{"compound": "Ca2Pd2Bi", "space_group": "Fdd2", "system": "(131) surface", "method": "DFT-r2SCAN", "surface energy [J m-2]": 0.7}
{"compound": "monoclinic Ca₄SiN₄", "space_group": "P2₁/c", "system": "(001) face", "method": "DFT-r2SCAN", "surface energy [J m-2]": 1.0}
{"compound": "Fe9Co7", "space_group": "Pm-3m", "system": "(211) surface", "method": "DFT-r2SCAN", "surface energy [J m-2]": 2.9}
{"compound": "CsIOF4", "space_group": "Pnma", "system": "(210) surface", "method": "r2SCAN+rVV10", "surface energy [J m-2]": 0.2}
{"compound": "Cu2BeSnTe4", "space_group": "I-4", "system": "(102) surface", "method": "r2SCAN+rVV10", "remark": "may be polar", "surface energy [J m-2]": 0.6}
{"compound": "orthorhombic ZrGe₂", "space_group": "Cmcm", "system": "(131) face", "method": "DFT-r2SCAN", "surface energy [J m-2]": 1.3}
{"compound": "monoclinic Y₂Ti₂O₇", "space_group": "P2₁/c", "system": "(12-1) face", "method": "DFT-r2SCAN", "remark": "may be polar", "surface energy [J m-2]": 1.2}
{"compound": "orthorhombic AgInS₂", "system": "(110) face", "method": "r2SCAN+rVV10", "remark": "may be polar", "surface energy [J m-2]": 0.6}
{"compound": "hexagonal LiRu₆P₄", "space_group": "P-6m2", "system": "(20-21) face", "method": "DFT-r2SCAN", "surface energy [J m-2]": 1.8}
{"compound": "monoclinic Sc₂Ge₂O₇", "space_group": "P2₁/c", "system": "(011) face", "method": "DFT-r2SCAN", "surface energy [J m-2]": 1.1}
{"compound": "PrAuTe2", "space_group": "Pbcm", "system": "(001) surface", "method": "r2SCAN+rVV10", "surface energy [J m-2]": 0.7}
{"compound": "monoclinic Li₅TaO₅", "space_group": "C2/m", "system": "(110) face", "method": "DFT-r2SCAN", "surface energy [J m-2]": 0.8}
{"compound": "orthorhombic CaRhAs₂", "space_group": "Cmcm", "system": "(150) face", "method": "r2SCAN+rVV10", "surface energy [J m-2]": 1.0}
{"compound": "orthorhombic BaCdO₂", "space_group": "Pnma", "system": "(001) face", "method": "DFT-r2SCAN", "surface energy [J m-2]": 0.9}
{"compound": "cubic SnSe₂", "space_group": "Pa-3", "system": "(100) face", "method": "DFT-r2SCAN", "surface energy [J m-2]": 0.1}
{"compound": "tetragonal ordered ZnTe₀.₅S₀.₅", "space_group": "I-42d", "system": "(102) face", "method": "DFT-r2SCAN", "surface energy [J m-2]": 0.4}
{"compound": "orthorhombic NaB₃H₈", "space_group": "Pmn2₁", "system": "(011) face", "method": "r2SCAN+rVV10", "surface energy [J m-2]": 0.2}
{"compound": "orthorhombic KCuZrSe₃", "space_group": "Cmcm", "system": "(010) face", "method": "DFT-r2SCAN", "remark": "may be polar", "surface energy [J m-2]": 0.7}
{"compound": "HfSb", "space_group": "Cmcm", "system": "(010) surface", "method": "r2SCAN+rVV10", "surface energy [J m-2]": 1.1}
{"compound": "HfFeAl", "space_group": "Cmcm", "system": "(001) surface", "method": "DFT-r2SCAN", "surface energy [J m-2]": 2.1}
{"compound": "orthorhombic LaI₂Br", "space_group": "Cmc2₁", "system": "(010) face", "method": "r2SCAN+rVV10", "surface energy [J m-2]": 0.1}
{"compound": "monoclinic Be₂Si₂As₃P", "space_group": "C2", "system": "(210) face", "method": "DFT-r2SCAN", "surface energy [J m-2]": 1.1}
{"compound": "tetragonal Zr₂Si", "space_group": "I4/mcm", "system": "(110) face", "method": "DFT-r2SCAN", "surface energy [J m-2]": 2.3}
{"compound": "rhombohedral CdNiF₆", "space_group": "R-3", "system": "(01-12) face, non-spin-polarized", "method": "r2SCAN+U", "surface energy [J m-2]": 0.4}